Calculated properties

Compound; Space group; Theory; Energy offset between the first and second valence bands [eV]
C10H12BrNO3S; P21; r2SCAN+rVV10; 0.03
Hf(SO4)2; Pnma; DFT (r2SCAN); 0.00
Cs2ZrMo3O12; No. 15; DFT (r2SCAN); 0.00
C5H5O4Cl; No. 2; r2SCAN+rVV10; 0.22
Ba3Sr(C2O4)4; No. 1; DFT (r2SCAN); 0.02
Fr2AgSbI6; Fm-3m; r2SCAN+rVV10; 0.79
Li4(OH)3Cl; No. 11; DFT (r2SCAN); 0.00
GaN; -; DFT (r2SCAN); 0.00
KBiMgF6; No. 163; DFT (r2SCAN); 0.00
RbSrZnCl5; No. 15; r2SCAN+rVV10; 0.00
MoFeSn; F-43m; DFT (r2SCAN); 0.00
Na2CaZrO4; No. 10; DFT (r2SCAN); 0.11
LaAu3(CN)6·3H2O; No. 193; r2SCAN+rVV10; 0.00
C16H18Cl2N2O10Pd; No. 2; r2SCAN+rVV10; 0.25
AgGe2AsSe6; C2/c; r2SCAN+rVV10; 0.25
FrBe2F5; No. 5; DFT (r2SCAN); 0.01
BaLa2ZnO5; No. 140; DFT (r2SCAN); 0.00
NbAsO4; No. 52; DFT (r2SCAN); 0.00
Nd3N2SeBr; No. 62; r2SCAN+rVV10; 0.00
C6H4N2S4; No. 14; r2SCAN+rVV10; 0.00
Ca2TmBiO6; No. 146; DFT (r2SCAN); 0.00
HgCdS2; No. 160; r2SCAN+rVV10; 0.00
Fr2RbAsCl6; Fm-3m; r2SCAN+rVV10; 1.04
Na3Ca(CO3)(PO4); No. 11; DFT (r2SCAN); 0.00